Within r2SCAN, the calcium copper sulfide CaCuS2 (P4/mmm, #123) is found to have a cell volume per atom of 19.9 Å³/atom.